{"formula": "am-Ga₂O₃", "case": "Ga atom (bonded to 5 O at 1.91 to 1.99 Å), defect-free, melt-quenched sample 2", "xc": "r2SCAN", "remark": "such values missed their lab check; a learned potential made the glass", "quadrupole coupling C_Q of ⁷¹Ga [MHz]": 16.5, "field-gradient asymmetry η": 0.17}
{"formula": "am-InGaZnO₄", "case": "Ga atom (bonded to 5 O at 1.84 to 2.08 Å), defect-free, melt-quenched sample 6", "xc": "LAK on r2SCAN geometries", "remark": "such values missed their lab check; a learned potential made the glass", "quadrupole coupling C_Q of ⁷¹Ga [MHz]": 14.2}